Al-terminated γ-TiAl(110) bearing an OH adlayer, in-plane cell area 1.37 nm² by rev-vdW-DF2 => Φ at 0.7 adsorbates per nm² 4.16 eV, mean net charge per adsorbate from Bader analysis, coverage 0.7 per nm² -0.97 e, Φ at 2.2 adsorbates per nm² 3.93 eV, mean net charge per adsorbate from Bader analysis, coverage 2.2 per nm² -0.92 e, Φ at 8.8 adsorbates per nm² 3.22 eV, mean net charge per adsorbate from Bader analysis, coverage 8.8 per nm² -0.88 e
an adlayer of atomic N on N-terminated ε-TaN(10-11), 1.12 nm² cell by rev-vdW-DF2 (remark: the surface itself rearranges; at best metastable in rev-vdW-DF2; a forced packing, past saturation; may be far too high, as forms that rebuild the surface were set aside) => Φ at 12.5 adsorbates per nm² 5.99 eV, mean net charge per adsorbate from Bader analysis, coverage 12.5 per nm² -0.75 e
initially bare Cu(110), after adsorbing 1.4 I per nm², 0.72 nm² cell by r2SCAN+rVV10 (remark: this method missed its lab check on level shifts) => WF 4.46 eV, work function change upon surface modification -0.08 eV
molybdenum (111) substrate carrying an adsorbed layer of atomic hydrogen, in-plane cell area 1.2 nm² by rev-vdW-DF2 => Φ at 17.5 adsorbates per nm² 4.57 eV, mean net charge per adsorbate from Bader analysis, coverage 17.5 per nm² -0.38 e